Compound, System, Functional, Remark, Isotropic ¹⁷O hyperfine coupling [MHz], Principal ¹⁷O hyperfine value (smallest in size) [MHz], Principal ¹⁷O hyperfine value (middle in size) [MHz], Principal ¹⁷O hyperfine value (largest in size) [MHz]
amorphous InGaZnO4 with a low mass density of 5.24 g cm⁻³, "O atom (neighbours Zn at 1.97 Å (which has 4 O), Zn at 1.98 Å (4 O), In at 2.15 Å (5 O), In at 2.22 Å (6 O); 2.53 Å from the defect) at an O vacancy (charge +1; the missing O was bonded to 2 In and 1 Zn; nearest metals In at 2.0 Å, In at 2.0 Å, Zn at 2.2 Å, Zn at 3.1 Å and Ga at 3.1 Å)", HSE06 on r2SCAN geometries, not checked against measurements; a learned potential made the glass; this form is never the stable one in HSE06, -68.6, -57.1, -57.2, -91.6